First-principles data

formula & system & theory & remark & activation energy for molecular desorption from the Arrhenius equation at 250 °C [eV] & decadic logarithm of the molecular desorption rate constant in s⁻¹ at 150 °C & decadic logarithm of the molecular desorption rate constant in s⁻¹ at 250 °C \\
\hline
amorphous HfO$_{2}$ with a surface F density of 6.7 nm⁻² & tricarbonyl(trimethylenemethane)ruthenium adsorbed on a full inhibitor layer of butanethiol (bound by BuSH + F* → C4H9S* + HF; 4.2 per nm²), 1.19 nm² cell & transition-state theory on rev-vdW-DF2//r2SCAN+rVV10 & not checked against measurements; one patch of a glass that a learned potential made; the slab has a lower form; with estimated vibrations & 0.49 & 11.7 & 12.8 \\